Simulation summary

HfTaSi (100) (P4/nmm), d_slab = 11.3 Å | HISS | calculated energy band gap 0.00 eV
CaIr2SiGe (100) (I4mm), d_slab = 8.2 Å | v2-sregTM | WF 4.27 eV
ordered Mg0.5Zn0.5Pd (I4/mmm), neutral palladium vacancy, 32-atom supercell, elemental reference states | r²SCAN+SOC | formation energy E_f 1.69 eV
MgScIr4Ga2 (P4/mmm), neutral iridium antisite on the gallium site (site 1 of 2), 32-atom supercell, elemental reference states | r²SCAN+SOC | formation energy E_f 2.93 eV
Ti2Ru3RhAl2 (Pmm2), W substituting for Ru (next to 2 Al, 2 Rh, 4 Ru and 6 Ti), 1 in 12 | r²SCAN+rVV10 | DOS within ~0.4 eV of EF 0.483 states/eV per atom
Be3ZnSe4 (P-43m), substitutional iodine impurity at the selenium site, 1 of 32 replaced | r2SCAN | calculated widest band gap in the vicinity of the Fermi level 3.016 eV | calculated ε(lowest unoccupied) − ε(highest occupied) 0.000 eV
MnTi2O4 (I41/amd) | PBEsol | lattice constant a 5.979 angstrom | c-axis length 8.456 angstrom
Sc2InN3 (Pmmm) | DD-PBE0 | calculated widest band gap in the vicinity of the Fermi level 1.491 eV | calculated ε(lowest unoccupied) − ε(highest occupied) 1.491 eV
Ru3CoNiAl5 (110) (P4mm), d_slab = 6.3 Å | BEEF-vdW | DOS within ~0.2 eV of EF 0.844 states/eV per atom
TaMo3S6Se2 (P-6m2) | r²SCAN+SOC | DOS within ~0.4 eV of EF 0.179 states/eV per atom
Tl2Ga2S3Te (Pm) | r2SCAN | lattice constant a 5.041 angstrom | cell length b 3.950 angstrom | c-axis length 10.43 angstrom | ρ 6.177 g cm⁻³ | mean nearest-neighbour distance 2.498 angstrom | mean separation ⟨d⟩ between tellurium and its 6 closest neighbors 3.190 angstrom
vysotskite (PdS) (P42/m), Au substituting for Pd (site 2 of 3), 1 in 16 | HSE06 | calculated widest band gap in the vicinity of the Fermi level 0.541 eV | calculated ε(lowest unoccupied) − ε(highest occupied) 0.000 eV; vs measured: PdS (P42/m): band gap = 1.6 eV (approximate, n-type)